Simulation summary

[r2SCAN] MnCoAlSi (F-43m), -0.75% uniaxial strain along [111] (remark: doubtful): electronic DOS in a window of about ±0.2 eV centered on the Fermi energy = 0.614 states/eV per atom
[PBE] Li2ScTiRh4 (#166): enthalpy of formation = -0.61 eV/atom
[PBEsol] Ti2Ru4IrAl3 (#99), (001)-plane biaxial strain: -2.4%: E_strained − E_unstrained = 22.92 meV/atom, average in-plane normal stress (+ tensile, − compressive) = -11.23 GPa
[PBE] beta-quartz silica, -3.6% (11-20) biaxial strain, out-of-plane dimension fixed: electron effective mass = 0.70 m₀ [experiment: SiO2 (amorphous): electron mass 0.5 m_e (film, tunnelling effective mass, thermally grown thin oxide, Fowler-Nordheim tunnelling)]
[r²SCAN+rVV10] MoCo2 (#227): electronic DOS in a window of about ±0.2 eV centered on the Fermi energy = 0.956 states/eV per atom, DOS spin polarization near EF = -26.14 %, largest atomic spin magnetic moment = 1.924 Bohr magnetons
[LAK] BaMgTe2O7 (Ama2), +3% uniaxial strain along [100], other dimensions held: electron effective mass = 1.01 m₀
[LDA] Mn3ZnTe4 (#215): magnetization M = 1.74 Bohr magnetons per atom
[PBE] YScSi2O7 (#5), (001)-plane biaxial strain: +0.5%: lattice constant a = 6.784 Å, lattice constant b = 8.820 Å, lattice parameter c = 4.713 Å, density ρ = 3.637 g/cm^3, average nearest-neighbor distance = 1.742 Å, shortest Sc–X distance (X in the first shell) = 2.131 Å
[PET-OMAD-S (machine-learned potential)] YAlO3 (R-3), +1.5% biaxial strain in the (0001) plane, other dimensions held: E_strained − E_unstrained = 7.157 meV/atom, average in-plane normal stress (+ tensile, − compressive) = 6.577 GPa
[PBEsol] MnFePt6 (#123), uniaxial ε_[110] = +1.5%, ε⊥ = 0: electronic DOS in a window of about ±0.2 eV centered on the Fermi energy = 0.830 states/eV per atom, DOS spin polarization near EF = -5.12 %, largest atomic spin magnetic moment = 3.743 Bohr magnetons, E_strained − E_unstrained = 3.798 meV/atom, uniaxial stress (+ tensile, − compressive) = 5.666 GPa
[LDA] D022 tantalum trialuminide, -1% axial strain in the [001] direction: electronic DOS in a window of about ±0.2 eV centered on the Fermi energy = 0.145 states/eV per atom, E_strained − E_unstrained = 1.372 meV/atom, uniaxial stress (+ tensile, − compressive) = -2.847 GPa, Fermi velocity averaged over the Fermi surface = 3.400 10⁵ m/s
[r2SCAN] Li6CdCl8 (#225): Poisson's ratio (Voigt–Reuss–Hill average) = 0.239, polycrystalline longitudinal sound velocity = 4.693 km s⁻¹, polycrystalline transverse sound velocity = 2.747 km s⁻¹, ΘD (elastic) = 342.0 K